zinc-blende GaAs in F-43m, B on Ga's site next to interstitial H, charge +1, Cs symmetry, local vibrational mode: the 5th highest of 6, shared by the defect's B and H by r²SCAN (remark: the structure may be metastable in r2SCAN) => mode kinetic energy fraction on the defect B 0.63, mode kinetic energy fraction on the defect H 0.30, mode kinetic energy fraction on As at 2.15 Å from the defect's B 0.05, angle of the mode eigenvector to a ⟨111⟩ axis at the defect's boron atom 16 deg
gallium zinc oxide (amorphous, 1 Ga per 5 Zn), Zn atom (bonded to 4 O; 3.23 Å from the defect) at an O vacancy (charge 0; the missing O was bonded to 1 Ga and 2 Zn; nearest metals Ga at 1.5 Å, Zn at 1.5 Å, Zn at 2.2 Å, Zn at 3.2 Å and Zn at 3.6 Å) by LAK on r2SCAN geometries (remark: such values missed their lab check; a learned potential made the glass) => ⁶⁷Zn quadrupolar coupling constant C_Q -24.2 MHz
4H-SiC in P63mc, B on Si's site next to a vacancy of C, 4H polytype, charge 0, Cs symmetry by HSE06 at r2SCAN's lattice => mean separation of the defect's boron atom from 3 neighbouring carbon atoms 1.636 Å
the reaction H2O* → OH* + H* on Rh(211) precovered with 1.7 (EtCp) per nm², 1.78 nm² cell by rev-vdW-DF2 (remark: not checked against measurements) => ΔE_rxn (species adsorbed separately) -0.47 eV
amorphous Si2N2O with 1.7 NH2, 3.4 OH and 3.4 NH per nm², etch step (*N)(*O)2Si(NH2) + HCl(g) → (*N)(*O)2SiCl + NH3(g) (HCl replacing NH2), at the Si that starts bonded to O at 1.63, O at 1.64, N at 1.71 and N at 1.72 Å, whose 1.71 Å bond breaks, 1.18 nm² cell by transition-state theory on RPBE//r2SCAN+rVV10 (remark: r2SCAN+rVV10 missed its lab check on barriers; a higher saddle may lie on the way; a proton is already shared or passed in the adsorbed state; its edge-sharing tetrahedra may be unusually reactive; one patch of a glass that a learned potential made; one site of one small amorphous model; the saddle covers only a later part of the step; the surface is metastable, as it has a lower form) => base-10 logarithm of the first-order rate constant in s⁻¹ for reaction of the adsorbed reactant at 25 °C -0.5, base-10 logarithm of the first-order rate constant in s⁻¹ for reaction of the adsorbed reactant at 250 °C 5.3
Zn2SnO4 (P4122) with Al on 3.12% of the Zn sites (7.7×10²⁰ cm⁻³), periodic array of neutral dopants, site beside 6 O, at the undoped r2SCAN lattice by r²SCAN (remark: not checked against measurements) => mean normal strain (εxx + εyy + εzz)/3 on freeing the cell -0.004 %, stress-free strain along c 0.063 %, relative linear expansion perpendicular to c expected on cell optimization -0.037 %, linear lattice strain per unit dopant concentration -0.05 Å³, calculated strain-only band gap change ΔEg on doping -0.002 eV
dissociation of adsorbed SiH4 into adsorbed SiH3 and H on F-precovered Ir(211) (14.6 F atoms per nm²), slab cell with a surface area of 1.09 nm² by r2SCAN+rVV10//rev-vdW-DF2 (remark: the same calculation in rev-vdW-DF2 missed its lab check on clean surfaces' barriers; the layer has a lower arrangement that the search missed; counts from the reactant's rearranged layer; the top may be too high, as its layer is in a higher form than the reactant's; the barrier may be too low, as DFT didn't follow the whole path; any barrier to entering the layer is left out) => transition-state energy referenced to the vapor-phase reactant -0.84 eV
wurtzite gallium nitride in No. 186, substitutional S on the N site next to a missing Ga atom (S_N–v_Ga), charge +1, spin 3/2, about C3v symmetry, nucleus: Ga with 3 N at 1.92 to 1.93 Å and 1 S at 2.29 Å, 3.32 Å from the atom with the most spin, mean of 3 alike by r2SCAN on HSE06 geometries (remark: the ground state is unsure; the isotropic part lacks core polarization; in a test radical the isotropic part was over 25% off the all-electron value) => isotropic hf interaction constant a of ⁶⁹Ga -0.86 MHz, axial hyperfine coupling constant b of ⁶⁹Ga (with A∥ = a + 2b) 1.03 MHz
β-silicon nitride, substitutional Mg on the Si site next to a Si-on-N antisite defect (Mg_Si–Si_N), N site, CN = 3 (Si), d_avg = 1.73 Å, M = 1 μB (q = +2), 0 μB (q = +1), metastable at q = +2 by HSE (remark: such values missed their lab check) => FWHM at 0 K of the luminescence from electron capture by a centre of charge +2 0.68 eV
uncoated TiN(100) substrate, ordered monolayer of the phosphonic acid C6H2F5O3P (R-PO(OH)2 → RPO3H* + ½ H2, R = pentafluorophenyl) by rev-vdW-DF2 (remark: this kind of calculation missed its lab check) => grafting density giving the lowest per-molecule energy (of 2.8, 3.2 and 3.74) 3.20 molecules/nm²
anatase TiO2 in I41/amd, Cu on Ti's site, net spin 3 μB at charge 0 and 2 μB at charge -1 by HISS (remark: the same atoms are lower as another defect; such values missed their lab check) => classical (Franck-Condon) emission energy for radiative electron capture at charge 0 1.95 eV, vertical photoionization energy for electron emission from charge state -1 4.44 eV
gas-phase conversion of Ga(CH3)2F to Ga(CH3)F2 via protonolysis by HF with release of CH4 by r2SCAN-D4//ωB97X-D3(BJ) => H(products) − H(reactants) at 298 K -106.3 kJ mol⁻¹
interstitial H atom close to the interface between SiO2 and Si(001) (model no. 2), Δz = 7.0 Å into Si from interface 2, 2 Si bonded in the +1 state, 1 Si in the -1 state by HSE (remark: one site in one model; a metastable level; its depth differs with its charge; this method missed its lab check; includes rebonding) => unrelaxed charge transition level (-1 → 0, initial-state geometry) with respect to the valence band top of Si 0.35 eV, energy gained by relaxing the defect in charge state 0 from the geometry of charge state -1 0.33 eV, configuration coordinate displacement ΔQ for the 0/-1 transition 5.0 amu^½ Å
gas-phase conversion of AlH(CH3)2 to Al(CH3)2(PH2) via protonolysis by PH3 with release of H2 by ωB97M-V//ωB97X-D3(BJ) => Eckart tunneling correction factor for the highest transition state at 100 °C 2.6, Eckart tunneling correction factor for the highest transition state at 200 °C 1.8, Eckart tunneling correction factor for the highest transition state at 300 °C 1.5, Eckart tunneling correction factor for the highest transition state at 400 °C 1.3
2H-MoS2 (P63/mmc) substitutionally doped with arsenic to 5.8×10²⁰ cm⁻³ (1.56% of the sulfur sites), bulk layered material, ordered neutral dopants, lattice constants fixed at pristine r2SCAN+rVV10 values, SOC neglected by HSE06 on r2SCAN+rVV10 geometries (remark: not checked against measurements) => energy of the conduction valley at K relative to the valley between Γ and K (undoped host) -0.001 eV, change on doping in the energy of the conduction valley at K relative to the valley between Γ and K 0.018 eV
monoclinic zirconia in No. 14, substitutional N on the O site (N_O), O site, CN = 3 (Zr), d_avg = 2.09 Å, M = 0 μB (q = +1), 1 μB (q = 0) by r²SCAN (remark: one charge is never the lowest (negative U); a lower electronic state was found; one vibration describes it poorly; from an extrapolated curve; such barriers missed their lab check, and real ones can be far lower) => classical electron capture barrier at charge +1 from the configuration coordinate diagram 0.05 eV
Si0.5Ge0.5(100) with all dimers as OH–Si–Ge–H, alternating in orientation along the row, surface Ge atom (bonded to H and 2 Ge, and to F of the adsorbate; 1.4 Å below the adsorbate-free surface's top heavy atom) beside reacted XeF2 (split into Xe (with no bond to the surface), F (on Ge) and F (on Si)), surface coverage 0.82 nm⁻² by r2SCAN ΔSCF on r2SCAN+rVV10 geometries (remark: its lab check passed, but had no case like this; one random arrangement of the alloy; a 3p hole stands in for the 3d one; other products may be lower) => Ge 3d5/2 core ionization energy (relative to the vacuum level of the surface with no adsorbate, calibrated using one experimental peak) 34.47 eV, Ge 3d5/2 chemical shift referenced to the substrate's own Ge 3d5/2 line 1.15 eV, initial-state Ge 3d5/2 chemical shift referenced to the substrate signal 0.65 eV, final-state (screening) contribution to the Ge 3d5/2 binding energy shift from the substrate line 0.50 eV
reactant adduct in the vapor-phase ligand-exchange step ReCl5 + SiH(CH3)3 → ReHCl4 + SiCl(CH3)3, in the S = 1 spin state by ωB97X-V => Si-Cl internuclear distance for the bond formed in going from reactants to products 3.51 Å, Mayer bond order of the new Si–Cl bond made by the reaction 0.02
monoclinic hafnium oxide, substitutional Br on the O site (Br_O), charge 0, spin 1/2, on the O site with 3 Hf at a mean 2.08 Å, about C1 symmetry, nucleus: Hf with 6 O at 2.08 to 2.24 Å and 1 Br at 2.49 Å, with the most spin by r2SCAN on HSE06 geometries (remark: hardly checked against measurements for such a metal; the orbital term is left out, and may be large; the isotropic part lacks core polarization) => ¹⁷⁷Hf Fermi contact hyperfine interaction -25.5 MHz, ¹⁷⁷Hf anisotropic hyperfine parameter b (A∥ = a + 2b) -5.45 MHz
gas-phase dissociation YCl2(NiPr2)⁻ (rearranged) → YCl(NiPr2)⁻ (rearranged) + Cl by ωB97M-V//ωB97X-D3(BJ) (remark: not checked against measurements) => ΔE of dissociation at 0 K 5.35 eV
α-cristobalite SiO2(101) with 4.9 single silanols per nm², band of the Si-O stretch of OH bonded to Si (mixed with the motion of the slab's own bonds; the higher in wavenumber of 2 such; one mode per cell) at the reacting site before the step O-HfI3* + H2O → O-HfI2(OH)* + HI (earlier: HfI4 binds at O-H and loses I as HI), 1.6 nm² cell by r2SCAN+rVV10 (remark: such values missed their lab check in r2SCAN+rVV10) => harmonic vibrational wavenumber ν̃ 987 cm⁻¹, harmonic frequency with H replaced by D 961 cm⁻¹
non-crystalline InGaZnO4, Zn atom (bonded to 4 O; 3.63 Å from the defect) at an O vacancy holding one H (charge -1; as H on metal; the missing O was bonded to 1 In and 2 Ga; nearest metals Ga at 1.7 Å, Ga at 1.8 Å, In at 2.4 Å, Zn at 2.8 Å and Zn at 3.2 Å) by r²SCAN (remark: such values missed their lab check; a learned potential made the glass; metals trap two of the electrons, and in HSE06 such forms are almost never as stable as charge +1) => ⁶⁷Zn quadrupolar coupling constant C_Q 24.1 MHz, asymmetry parameter of the nuclear quadrupole interaction 0.54
6-atom Nb cluster on the Mo(110) surface, energetically best mounded or standing shape by r2SCAN+rVV10 => shortest intracluster Nb–Nb distance 2.54 Å, shortest distance to a surface Mo atom 2.57 Å, cluster net charge from Bader analysis 1.17 e, cluster net spin magnetic moment from Hirshfeld analysis 0.0 μB, cluster adhesion energy referenced to the unrelaxed gas-phase cluster in its supported shape (positive means bound) 21.11 eV
reaction Ru(dmpd)2* → Ru(CH3C(CH2)CHC(CH2)CH2)(dmpd)* + H* on Ru(10-15) precovered with 11.8 H per nm², 1.69 nm² cell, dmpd: 2,4-dimethylpentadienyl by harmonic transition-state theory on rev-vdW-DF2 (remark: this method missed its lab check on clean surfaces' barriers; may be too fast, as any rise to the separated fragments isn't counted) => log10 of the unblocked reaction probability per gas-surface encounter at 300 °C (no blocking by the layer) 0.0